First-principles data

We ran r2SCAN with a full core hole on an O atom (neighbours Ga at 1.93 Å (which has 4 O), In at 2.11 Å (5 O), In at 2.20 Å (5 O)) in amorphous InGaZnO₄ quenched at 3 K/ps (quenched structure 6, no defects, broadening of 1 eV, energy axis shifted so the ZnO peak matches experiment) (remark: such values missed their lab check; a learned potential made the glass) and found that its onset of the O K-edge absorption (where the cross-section reaches 0.25 Mb) is 531.30 eV, its centroid of the O K-edge absorption (over 528 to 548 eV) is 538.48 eV, its peak energy of the O K-edge absorption (1st of 5 peaks) is 532.5 eV, its peak energy of the O K-edge absorption (2nd of 5 peaks) is 535.1 eV, its peak energy of the O K-edge absorption (3rd of 5 peaks) is 537.7 eV and its peak energy of the O K-edge absorption (4th of 5 peaks) is 539.5 eV.